Computed values

Formula; Case; Functional; Remark; ¹¹⁵In nuclear quadrupole coupling constant (C_Q) [MHz]
a-InGaZnO (In:Ga:Zn = 4:2:3); "In atom (bonded to 6 O; 3.67 Å from the defect) at an O vacancy holding one H (charge -1; as H on metal; the missing O was bonded to 2 In and 1 Zn; nearest metals In at 1.7 Å, In at 2.1 Å, Zn at 2.1 Å, In at 3.4 Å and In at 3.5 Å)"; LAK on r2SCAN geometries; "such values missed their lab check, which had only other elements; a learned potential made the glass; metals trap two of the electrons, and in HSE06 such forms are almost never as stable as charge +1; the sign means little, as η is near 1"; 89